At the r²SCAN+D4 level, BaLa<sub>2</sub>O<sub>4</sub> (space group Fd-3m, no. 227) shows an average ε<sub>∞</sub> of 3.713, a n<sub>avg</sub> (long-wavelength limit, mean over directions) of 1.927 and a refractive index difference n<sub>e</sub> − n<sub>o</sub> of 0.000. At the PBEsol level, Y<sub>2</sub>OH<sub>4</sub> (space group R-3m, no. 166) (remark: doubtful) shows an average ε<sub>∞</sub> of 7.947 and a n<sub>avg</sub> (long-wavelength limit, mean over directions) of 2.819. According to PBEsol, Cu2GaBTe4 (space group I-4) (-0.5% uniaxial strain along [100]) (remark: doubtful) has an average ε<sub>∞</sub> of 13.21 and a n<sub>avg</sub> (long-wavelength limit, mean over directions) of 3.634. According to r²SCAN, LiAg<sub>2</sub>In<sub>3</sub>O<sub>6</sub> (space group C2/m, no. 12) (remark: doubtful) has an average ε<sub>∞</sub> of 4.406 and a n<sub>avg</sub> (long-wavelength limit, mean over directions) of 2.099.